Simulation summary

compound	space group	system	functional	result	measured
W18ReS35	P3m1	-	r2SCAN+rVV10	bulk elastic modulus 63 GPa	-
Cu2S4SiSr	I-42m, #121	(001) facet	r2SCAN+rVV10	ionization potential 5.30 eV	-
Cu2GeSe4Sr	P3121, #152	-	r2SCAN+rVV10	crystallographic density Dx 5.29 g/cm^3; formation energy ΔEcp relative to the most competing phases 23 meV atom⁻¹; cohesion energy 3.93 eV per atom	Cu2GeSe4Sr (orthorhombic, Ama2): density 5.279 g/cm³ (single crystal, from X-ray cell)
Ag2CsS2	I4/mmm, #139	-	r2SCAN	computed band gap Eg 0.00 eV	-
Fe4Lu6Pd5	Cmmm, #65	-	r2SCAN	formation energy per atom -0.52 eV per atom	-
C2Hf3Pb2	C2/m, #12	-	r2SCAN	formation energy per atom -0.69 eV per atom	-
Ba7Ca16CdBr48	P31m	-	r2SCAN0	crystallographic density Dx 3.49 g/cm^3; formation energy ΔEcp relative to the most competing phases 34 meV atom⁻¹	-
β-tantalum oxynitride	-	-	DD-r2SCANH with spin-orbit coupling	computed band gap Eg 3.23 eV	band gap 2.5 eV
hcp Al	P63/mmc	-	r2SCAN	shear elastic modulus 29 GPa; elastic modulus (E) 80 GPa	Al (Fm-3m): Young's modulus 70 GPa (bulk); Al (fcc, Fm-3m): shear modulus 26 GPa
nickel	Fm-3m, #225	-	r2SCAN	crystallographic density Dx 9.26 g/cm^3; formation energy ΔEcp relative to the most competing phases 0 meV atom⁻¹; cohesion energy 4.65 eV per atom; density of states at the Fermi energy 1.18 per eV per atom	density 8.9 g/cm³ (cubic, 293 K), cohesive energy 423 kJ/mol (heat of atomization)
GdZr2N3	P-3m1	(01-12) surface, slab: large	RPBE	H adsorption energy (RPBE) -0.19 eV	-
Ag2N5Ta6	P-3m1, #164	-	LDA	mean atomic volume 11.9 Å^3/atom	-
MnO4SnZn	P4122, #91	(100) facet	RPBE	N adsorption energy (RPBE) 0.90 eV	-
Os2ScV	Fm-3m, #225	(311) facet	r2SCAN	surface energy 2.86 J m⁻²	-
GaInS2Se	R-3m, #166	-	HSE06+D3	computed band gap Eg 2.04 eV	-
Ba2SiTe4	P21/m, #11	(011) facet	r2SCAN+rVV10	surface energy 0.32 J m⁻²	-
Hf12O23	P1, #1	-	r2SCAN	computed band gap Eg 1.85 eV	-
AgS3TlU	Cmcm, #63	-	r2SCAN+rVV10	weighted surface energy of the Wulff shape 0.49 J m⁻²; fractional area of the dominant set of symmetry-equivalent faces on the Wulff polyhedron 37 %; flatness of the crystal's equilibrium form 1.94; elongation ratio of the Wulff shape 1.01; sphericity of the equilibrium crystal shape 0.84; energy of formation for a particle 5 nanometres in size -0.978 eV per atom	-
CsCd2F5·2H2O	Immm, #71	-	r2SCAN+rVV10	magnetic moment per atom 0.00 μB/atom	-
Al20Mo9Zn7	C2/m, #12	(62-1) facet	r2SCAN	work function Φ 4.43 eV	-
FeSi-type osmium monosilicide	-	-	HSE06	computed minimum direct band gap 1.19 eV; computed E_gap with SO coupling 0.77 eV	band gap 0.34 eV (cubic)
BiLi7S2	I41/amd, #141	-	r2SCAN+rVV10	crystallographic density Dx 2.99 g/cm^3; cohesion energy 3.07 eV per atom	-
ilmenite-type MgMnO3	-	-	r2SCAN+U	shear elastic modulus 103 GPa; elastic modulus (E) 260 GPa	-
Ir5Os4	I4/mmm, #139	-	r2SCAN	crystallographic density Dx 22.48 g/cm^3; formation energy ΔEcp relative to the most competing phases 37 meV atom⁻¹; cohesion energy 7.54 eV per atom; density of states at the Fermi energy 0.80 per eV per atom	-